Simulation summary

Calculations on the aqueous cleavage of the Si-O bond of Si(OH)3-OSi(OH)3 (a cluster model of SiO2) by water (helped by HF) (3 further explicit waters, etchant at 1 mol/L, associative path) with r²SCAN-D4/SMD//B3LYP-D4 (remark: this method missed its lab check) yield a Gibbs free energy of the reactant complex relative to the separated reactants at 25 °C of -1.3 kJ mol⁻¹, a Gibbs energy change at 25 °C on going from the separated reactants to transition state 1 (Si-O formation accompanied by 2 H transfers) of 68.6 kJ mol⁻¹, a ΔG of the adduct intermediate with respect to the separate reactants at 25 °C of 61.5 kJ mol⁻¹, a relative Gibbs energy of TS2 at 25 °C (Si-O cleavage and 2 H transfers, separated reactants set to zero) of 70.2 kJ mol⁻¹ and a relative Gibbs energy of the post-reaction complex (25 °C, separated reactants as zero) of 22.0 kJ mol⁻¹. Calculations on SiF$_{3}$–OSiF$_{3}$ + H$_{3}$O⁺(aq) (Si–O acid hydrolysis, SiO$_{2}$ cluster model) (3 further explicit waters, etchant at 1 mol/L, associative path) with ωB97M-V/SMD//B3LYP-D4 (remark: this method missed its lab check; probably too high, as the hydronium must stay beside the bond) yield a Gibbs free energy of the reactant complex relative to the separated reactants at 25 °C of 36.9 kJ mol⁻¹, a ΔG for forming the first intermediate, an adduct, from the separate reactants at 25 °C of 42.5 kJ mol⁻¹, a Gibbs free energy change from the isolated reactants to the second transition state (hydrogen transfer) at 25 °C of 55.8 kJ mol⁻¹, a ΔG(separated reactants → adduct Int2) at 25 °C of 46.4 kJ mol⁻¹, a Gibbs energy of the third activated complex (breaking of the Si-O bond and transfer of H) minus that of the separated reactants at 25 °C of 66.4 kJ mol⁻¹ and a relative Gibbs energy of the post-reaction complex (25 °C, separated reactants as zero) of 44.6 kJ mol⁻¹. Calculations on Si–N hydrolysis (cluster: Si(CH$_{3}$)(OH)$_{2}$-NHSiH$_{3}$, model for: SiCN, reagent and solvent: water) (3 further explicit waters, in pure water, associative path) with DLPNO-CCSD(T)/CBS//B3LYP-D4 plus ωB97M-V/SMD solvation (remark: this method missed its lab check) yield a Gibbs free energy of the reactant complex relative to the separated reactants at 25 °C of 19.9 kJ mol⁻¹, a ΔG of the adduct intermediate with respect to the separate reactants at 25 °C of 109.1 kJ mol⁻¹ and a relative Gibbs energy of the post-reaction complex (25 °C, separated reactants as zero) of -13.8 kJ mol⁻¹. With ωB97M-V/C-PCM//B3LYP-D4, we obtain for the aqueous cleavage of the Si-N bond of Si(NHSiH3)2F-NHSiH3 (a cluster model of silicon nitride) by H2PO4⁻ (3 further explicit waters, etchant at 1 mol/L, associative path) (remark: this method missed its lab check) a Gibbs free energy of the reactant complex relative to the separated reactants at 25 °C of 20.9 kJ mol⁻¹, a Gibbs free energy change at 25 °C from the separated reactants to transition state 1 (Si-O bond-forming step) of 36.7 kJ mol⁻¹, a ΔG for forming the first intermediate, an adduct, from the separate reactants at 25 °C of 14.2 kJ mol⁻¹, a Gibbs free energy change from the isolated reactants to the second transition state (hydrogen transfer) at 25 °C of 33.7 kJ mol⁻¹, a ΔG(separated reactants → adduct Int2) at 25 °C of 4.0 kJ mol⁻¹ and a G(TS3, Si-N breaking) − ΣG(isolated reactants) at 25 °C of 3.9 kJ mol⁻¹. With PBE0-D3(BJ)/SMD//B3LYP-D4, we obtain for the aqueous SiF$_{3}$-OGe(OH)$_{3}$ + HF reaction (Si–O cleavage, SiGe oxide cluster model) (3 further explicit waters, etchant at 1 mol/L, associative path) (remark: this method missed its lab check) a Gibbs free energy of the reactant complex relative to the separated reactants at 25 °C of 13.4 kJ mol⁻¹, a Gibbs free energy change at 25 °C from the separated reactants to transition state 1 (Si-F bond-forming step) of 31.9 kJ mol⁻¹, a ΔG for forming the first intermediate, an adduct, from the separate reactants at 25 °C of -6.7 kJ mol⁻¹, a Gibbs free energy of TS2 (Si–O bond formation with H transfer) relative to the separated reactants at 25 °C of 19.7 kJ mol⁻¹, a ΔG(separated reactants → adduct Int2) at 25 °C of 5.9 kJ mol⁻¹ and a Gibbs energy ΔG of transition state 3 (hydrogen transfer step) with respect to infinitely separated reactants at 25 °C of 5.9 kJ mol⁻¹. With LC-ωPBE-D3(BJ)/SMD//B3LYP-D4, we obtain for the cleavage of the Si-N bond in Si(OH)$_{2}$F-NHSiH$_{3}$ (a Si3N4 model cluster) by aqueous F⁻ (3 further explicit waters, etchant at 1 mol/L, associative path) (remark: this method missed its lab check) a Gibbs free energy of the reactant complex relative to the separated reactants at 25 °C of 17.5 kJ mol⁻¹, a Gibbs free energy change at 25 °C from the separated reactants to transition state 1 (Si-F bond-forming step) of 29.3 kJ mol⁻¹, a ΔG for forming the first intermediate, an adduct, from the separate reactants at 25 °C of 8.5 kJ mol⁻¹, a Gibbs free energy change from the isolated reactants to the second transition state (hydrogen transfer) at 25 °C of 61.0 kJ mol⁻¹, a ΔG(separated reactants → adduct Int2) at 25 °C of 54.7 kJ mol⁻¹ and a relative free energy ΔG of the adduct INT3 at 25 °C with the separated reactants as reference of 34.6 kJ mol⁻¹. Calculations on Si-O bond breaking by F⁻(aq) in SiO$_{2}$ modeled as a Si(OH)F$_{2}$-OSiH$_{3}$ cluster (no further explicit waters, etchant at 1 mol/L, associative path) with LC-ωPBE-D3(BJ)/SMD//B3LYP-D4 (remark: this method missed its lab check; with so few waters the separated reactants lie too high, so the etchant seems too reactive) yield a Gibbs free energy of the reactant complex relative to the separated reactants at 25 °C of -57.0 kJ mol⁻¹, a relative Gibbs energy of TS1 (Si-F bond forming and H transfer, 25 °C, separated reactants taken as zero) of -24.9 kJ mol⁻¹, a ΔG of the adduct intermediate with respect to the separate reactants at 25 °C of -88.8 kJ mol⁻¹, a ΔG(TS2, Si–O cleavage + H transfer) vs. separated reactants at 25 °C of 9.4 kJ mol⁻¹ and a relative Gibbs energy of the post-reaction complex (25 °C, separated reactants as zero) of -42.8 kJ mol⁻¹. Calculations on Si–N bond cleavage in Si(NHSiH$_{3}$)(OSiH$_{3}$)(OH)-NHSiH$_{3}$ (silicon oxynitride cluster model) via acid hydrolysis with H$_{3}$O⁺ in water (3 further explicit waters, etchant at 1 mol/L, associative path) with LC-ωPBE-D3(BJ)/SMD//B3LYP-D4 (remark: this method missed its lab check) yield a Gibbs free energy of the reactant complex relative to the separated reactants at 25 °C of 24.6 kJ mol⁻¹, a Gibbs free energy change at 25 °C from the separated reactants to transition state 1 (Si-O bond-forming step) of 51.1 kJ mol⁻¹, a ΔG for forming the first intermediate, an adduct, from the separate reactants at 25 °C of 34.2 kJ mol⁻¹, a ΔG(separated reactants → adduct Int2) at 25 °C of 49.3 kJ mol⁻¹, a relative free energy ΔG of the adduct INT3 at 25 °C with the separated reactants as reference of 0.6 kJ mol⁻¹ and a G(TS4) − G(separated reactants) for Si-N cleavage at 25 °C of 26.7 kJ mol⁻¹. With ωB97M-V/C-PCM//B3LYP-D4, we obtain for the aqueous cleavage of the Si-N bond of SiF-NH at a corner of the cage Si4(NH)6, whose other corners bear H (a cluster model of silicon nitride) by HF2⁻ (3 further explicit waters, etchant at 1 mol/L, associative path) (remark: this method missed its lab check) a Gibbs free energy of the reactant complex relative to the separated reactants at 25 °C of 36.2 kJ mol⁻¹, a relative Gibbs energy of TS1 (Si-F bond forming and H transfer, 25 °C, separated reactants taken as zero) of 50.2 kJ mol⁻¹, a ΔG for forming the first intermediate, an adduct, from the separate reactants at 25 °C of -12.7 kJ mol⁻¹, a ΔG(separated reactants → adduct Int2) at 25 °C of -18.4 kJ mol⁻¹, a ΔG(isolated reactants → transition state 2) for cleavage of the Si–N bond at 25 °C of -16.7 kJ mol⁻¹ and a relative Gibbs energy of the post-reaction complex (25 °C, separated reactants as zero) of -91.4 kJ mol⁻¹. Calculations on Zr-O bond breaking by F⁻(aq) in ZrO$_{2}$ modeled as a ZrF$_{3}$-OZr(OH)$_{3}$ cluster (3 further explicit waters, etchant at 1 mol/L, a path on which the metal first binds the new group) with LC-ωPBE-D3(BJ)/SMD//B3LYP-D4 (remark: this method missed its lab check; includes the metal's uptake of water; the metal may hold too few waters; forms with a further bridge, which can be much lower, were left out) yield a Gibbs free energy of the reactant complex relative to the separated reactants at 25 °C of -64.5 kJ mol⁻¹, a Gibbs free energy change at 25 °C from the separated reactants to transition state 1 (Zr-F bond-forming step) of -48.5 kJ mol⁻¹, a G$_{rel}$ of the intermediate after coordination of a new non-water ligand to the metal and before bond cleavage (25 °C, reference: separated reactants) of -132.6 kJ mol⁻¹, a ΔG(isolated reactants → transition state 2) for cleavage of the Zr–O bond at 25 °C of -62.7 kJ mol⁻¹ and a relative Gibbs energy of the post-reaction complex (25 °C, separated reactants as zero) of -89.2 kJ mol⁻¹. With r²SCAN-D4/SMD//B3LYP-D4, we obtain for the wet-etch step in which aqueous H$_{2}$O$_{2}$ breaks the V-O bond of the V$_{2}$O$_{5}$ cluster model VO(OH)$_{2}$-OVO(OH)$_{2}$ while keeping its own O-O bond (3 further explicit waters, etchant at 1 mol/L, a path on which the metal first binds the new group) (remark: this method missed its lab check; includes the metal's uptake of water; the metal may hold too few waters; forms with a further bridge, which can be much lower, were left out) a Gibbs free energy of the reactant complex relative to the separated reactants at 25 °C of 16.1 kJ mol⁻¹, a Gibbs free energy change at 25 °C from the separated reactants to transition state 1 (V-O bond-forming step) of 38.4 kJ mol⁻¹, a ΔG of the first intermediate (bond unbroken, new non-aqua ligand on the metal) vs. separated reactants at 25 °C of 27.5 kJ mol⁻¹, a Gibbs free energy of the second intermediate (bond intact, new non-water ligand on the metal) relative to the separated reactants at 25 °C of -3.2 kJ mol⁻¹, a relative Gibbs energy of TS3 at 25 °C (V-O bond formation and H transfer, separated reactants = 0) of 18.3 kJ mol⁻¹ and a Gibbs free energy of the third intermediate (bond intact, new non-water ligand on the metal) relative to the separated reactants at 25 °C of -30.5 kJ mol⁻¹. Calculations on the wet-chemical oxidation of the germanium–silicon bond in GeH$_{3}$–SiH$_{3}$ (SiGe cluster model) by aqueous peracetic acid (3 further explicit waters, etchant at 1 mol/L, one-step oxidation) with ωB97M-V/C-PCM//B3LYP-D4 (remark: this method missed its lab check) yield a Gibbs free energy of the reactant complex relative to the separated reactants at 25 °C of 36.8 kJ mol⁻¹, a Gibbs energy of the transition state relative to the separated reactants (Ge-O forms, Si-O forms, Ge-Si breaks, O-O breaks and H transfer, 25 °C) of 129.2 kJ/mol and a relative Gibbs energy of the post-reaction complex (25 °C, separated reactants as zero) of -400.3 kJ mol⁻¹. Calculations on OH⁻-mediated Ga–As bond scission in the GaAs model cluster Ga(OH)$_{2}$(H$_{2}$O)-AsH$_{2}$ in water (3 further explicit waters, etchant at 1 mol/L, hydrolysis) with LC-ωPBE-D3(BJ)/SMD//B3LYP-D4 (remark: this method missed its lab check; includes the metal's uptake of water; the metal may hold too few waters) yield a Gibbs free energy of the reactant complex relative to the separated reactants at 25 °C of -41.9 kJ mol⁻¹, a free energy ΔG at 25 °C of the first activated complex, in which Ga-O forms as Ga-As breaks, taking the separated reactants as zero of 43.4 kJ mol⁻¹, a Gibbs energy of the intermediate relative to the separated reactants (with the bond broken and no new group other than water on the metal, 25 °C) of 27.6 kJ/mol, a Gibbs free energy change from the isolated reactants to the second transition state (hydrogen transfer) at 25 °C of 26.6 kJ mol⁻¹ and a relative Gibbs energy of the post-reaction complex (25 °C, separated reactants as zero) of -47.9 kJ mol⁻¹. Calculations on the aqueous oxidation of the Si-H bond of SiH2(GeH3)-H (a cluster model of SiGe) by H2O2 (3 further explicit waters, etchant at 1 mol/L, multistep oxidation) with ωB97M-V/SMD//B3LYP-D4 (remark: this method missed its lab check) yield a Gibbs free energy of the reactant complex relative to the separated reactants at 25 °C of 28.9 kJ mol⁻¹, a ΔG of the adduct intermediate with respect to the separate reactants at 25 °C of 104.6 kJ mol⁻¹, a relative free energy ΔG of transition state 2 (H–O formation with rupture of Si–H and O–O) at 25 °C with the separated reactants taken as zero of 140.3 kJ mol⁻¹ and a relative Gibbs energy of the post-reaction complex (25 °C, separated reactants as zero) of -392.0 kJ mol⁻¹. Calculations on the reaction in water in which the HO$_{2}$⁻ anion oxidizes the Ge–H bond of the Ge cluster model GeH(GeH$_{3}$)(OH)-H (3 further explicit waters, etchant at 1 mol/L, multistep oxidation) with ωB97M-V/C-PCM//B3LYP-D4 (remark: this method missed its lab check) yield a Gibbs free energy of the reactant complex relative to the separated reactants at 25 °C of 15.6 kJ mol⁻¹, a ΔG of the adduct intermediate with respect to the separate reactants at 25 °C of 5.1 kJ mol⁻¹ and a relative Gibbs energy of the post-reaction complex (25 °C, separated reactants as zero) of -359.2 kJ mol⁻¹. Calculations on the aqueous cleavage of the Si-N bond of Si(NH2)2(OH)-NHSiH3 (a cluster model of silicon nitride) by H2O2 (keeping its O-O bond) (3 further explicit waters, etchant at 1 mol/L, associative path) with ωB97M-V/SMD//B3LYP-D4 (remark: this method missed its lab check) yield a Gibbs free energy of the reactant complex relative to the separated reactants at 25 °C of 13.4 kJ mol⁻¹, a Gibbs free energy change at 25 °C from the separated reactants to transition state 1 (Si-O bond-forming step) of 63.5 kJ mol⁻¹, a ΔG for forming the first intermediate, an adduct, from the separate reactants at 25 °C of -2.7 kJ mol⁻¹, a ΔG(separated reactants → adduct Int2) at 25 °C of 26.5 kJ mol⁻¹, a Gibbs energy ΔG of transition state 3 (hydrogen transfer step) with respect to infinitely separated reactants at 25 °C of 43.0 kJ mol⁻¹ and a relative free energy ΔG of the adduct INT3 at 25 °C with the separated reactants as reference of 27.6 kJ mol⁻¹.